1. Ni$_{3}$Fe (No. 123), (110) face, 5.2 Å film: HSE12s (remark: doubtful: it includes the strain energy of another functional's geometry) surface energy 0.8 J/m2
2. SrCa$_{4}$Au$_{2}$ (No. 11): PBEsol lowest optical phonon at the zone centre (negative if imaginary) 16.94 cm⁻¹
3. KAu$_{2}$PSe$_{4}$ (No. 23): PBEsol onset of strong absorption (10 per μm) 1.993 eV, reflectance at 589 nm 32.16 %, refractive index at 589 nm 3.507, extinction coefficient at 589 nm 0.606, refractive index at 193 nm 2.041, extinction coefficient at 193 nm 1.764
4. CaNiAl, film, in (010) orientation,, about 8 Å thick (on the ordered crystal's own axes), with Pt for the outermost Ni: HSE06 calculated band gap 0.0 eV
5. Au$_{4}$Ag$_{5}$In, film, in (100) orientation,, about 7 Å thick (on the ordered crystal's own axes), with Pt for the outermost Ag: r2SCAN calculated band gap 0.0 eV
6. Rb$_{2}$MnF$_{5}$ (No. 123): PBEsol lattice constant a 6.001 Å, lattice constant c 4.155 Å; vs expt.: a = 6.1, c = 4.14 Å (tetragonal)
7. BeCd$_{3}$Te$_{4}$ (No. 121): HSE06 energy of formation -0.5 eV/atom
8. VIr$_{6}$Rh (No. 123), neutral Ir antisite on the vanadium site, 32-atom cell, from the pure elements: HSE06 (remark: doubtful: it includes the strain energy of another functional's geometry) defect formation energy 2.3 eV